First-principles data

We ran LDA on TiO2:Ge (rutile, 7 Ge_Ti in 8 f.u.) (one quasi-random cell, stress-free, space group Immm, the ideal rutile cell's axes a ≤ b, single domain at 0 K and fixed strain) (remark: the same calculation in r2SCAN+rVV10 missed its lab check; undoped rutile TiO2 comes out much too soft) and found that its b-axis large-signal dielectric constant κ for a ±1 MV/cm field swing is 19.9, its induced dielectric polarization P_ind (E ∥ b, 1 MV/cm) is 1.67 μC cm⁻² and its stored energy density ∫E dP from 0 to 1 MV/cm along b is 0.83 J/cm³. When rutile TiO2 with 2 Al for Ti and 1 O vacancy in 16 formula units (lowest arrangement found, (110) film clamped to the lattice of SnO2, space group P1, the ideal rutile cell's axes a ≤ b, single domain at 0 K and fixed strain) is calculated with r2SCAN+rVV10 with PBEsol's Born charges and ε∞ (remark: this method missed its lab check; the rutile cell can't hold a distortion that may lower it; for one orientation of the dopants; the cell is polar, so this may be a frozen ferroelectric's response; undoped rutile TiO2 comes out much too soft), the large-signal εr (E ⊥ film plane, ±1 MV/cm) is 37.5, the induced polarization along the film normal at E = 1 MV/cm (stiffer bias polarity) is 3.20 μC cm⁻² and the stored energy density at an out-of-plane field of 1 MV/cm in the stiffer direction is 1.59 J/cm³.